crystal, space group, case, theory, remark, result
Ag₄Lu, "C2/m, no. 12", "neutral Vac_Lu, 30-atom cell", PBEsol, -, density of states within about 0.4 eV of the Fermi level 0.345 states/eV per atom
Nb8CuRh7, I4/mmm, middle pair, r2SCAN+D3(BJ), -, density of states within about 0.4 eV of the Fermi level 0.808 states/eV per atom; interaction energy of the pair (negative for attraction) -0.010 eV
S₄Se₄Sn₃Ta, "Pm, no. 6", "As_Se (site 1 of 3), 1 in 8", optB88-vdW, -, density of states within about 0.4 eV of the Fermi level 0.184 states/eV per atom
Co₃FeTi₁₂, "C2/m, no. 12", -, r2SCAN, -, density of states within about 0.4 eV of the Fermi level 1.102 states/eV per atom; energy of mixing from Ti3Fe and Ti3Co in the Immm structure 2.623 meV/atom
TaCrB4, P6/mmm, -, LDA, -, density of states within about 0.4 eV of the Fermi level 0.513 states/eV per atom; spin polarisation near the Fermi level 27.81 %; largest spin moment on one atom 1.146 μB
Si₄TiV, "C2/m, no. 12", "neutral Va_Ti, 36-atom cell", PBEsol, doubtful: it relaxed to a cell whose proportions differ from the given one's by over 8%, density of states within about 0.4 eV of the Fermi level 0.408 states/eV per atom
NbPt, "P4/mmm, no. 123", -, PBEsol, -, density of states within about 0.4 eV of the Fermi level 0.615 states/eV per atom
Pt₅Se₉Te, "Cm, no. 8", -, rVV10, -, density of states within about 0.4 eV of the Fermi level 0.328 states/eV per atom
Ir₄MgSb₃Sr₂, "P-4m2, no. 115", "Pb_Sb (5-fold site), 1 in 12", r2SCAN, -, density of states within about 0.4 eV of the Fermi level 0.472 states/eV per atom
Ag₆Sn₂Sr, "P4/mmm, no. 123", -, r2SCAN+SOC, -, density of states within about 0.4 eV of the Fermi level 0.279 states/eV per atom
Mg2RuCoSb2, C2/c, "neutral Ru-on-Sb antisite, 24-atom cell", vdW-DF-cx, -, density of states within about 0.4 eV of the Fermi level 0.666 states/eV per atom; spin polarisation near the Fermi level -1.93 %; net spin moment of the cell 3.054 μB; largest spin moment on one atom 0.782 μB
C₉LaW₈, "R3m, no. 160", far pair, rSCAN, -, density of states within about 0.4 eV of the Fermi level 0.352 states/eV per atom
C₂Sc₃, "P-3m1, no. 164", "neutral Vac_C, 35-atom cell", r2SCAN+D3(BJ), -, density of states within about 0.4 eV of the Fermi level 0.424 states/eV per atom
Ag₂LaO₄, "I4₁/a, no. 88", -, HSE06, -, density of states within about 0.4 eV of the Fermi level 0.311 states/eV per atom
Zr2MoGe2, P4/mbm, -, LAK, -, density of states within about 0.4 eV of the Fermi level 0.328 states/eV per atom
Ag₅Au₃PdSn₃, "P3m1, no. 156", "neutral Vac_Pd, 48-atom cell", r2SCAN+SOC, -, density of states within about 0.4 eV of the Fermi level 0.331 states/eV per atom
Mo₂NbS₈V, "Cm, no. 8", "neutral S_Mo (site 2 of 2), 24-atom cell", rVV10, -, density of states within about 0.4 eV of the Fermi level 0.471 states/eV per atom
La2Rh4AgSb3, P-4m2, "neutral La-on-Rh antisite (site 2 of 3), 30-atom cell", r2SCAN+SOC, "doubtful: the average over energy may be far from the value at the Fermi level itself, and can even change the other way", density of states within about 0.4 eV of the Fermi level 0.519 states/eV per atom
YAl, Pm-3m, "Ta substituting for Y, 1 in 16", r2SCAN, -, density of states within about 0.4 eV of the Fermi level 0.518 states/eV per atom
body-centered cubic W, -, "La_W, 12.5% La", MN15-L, -, density of states within about 0.4 eV of the Fermi level 0.563 states/eV per atom
N₂OZr₈, "C2/m, no. 12", -, r2SCAN+rVV10, -, density of states within about 0.4 eV of the Fermi level 0.559 states/eV per atom
Ga₂SrZn₃, "P6/mmm, no. 191", -, HSE06, -, density of states within about 0.4 eV of the Fermi level 0.276 states/eV per atom
Cu₅Mg, "P6/mmm, no. 191", "Zn_Mg, 1 in 6", HSE06, -, density of states within about 0.4 eV of the Fermi level 0.271 states/eV per atom
Sn₄V₆Zr, "C2/m, no. 12", -, SCAN+rVV10, -, density of states within about 0.4 eV of the Fermi level 0.562 states/eV per atom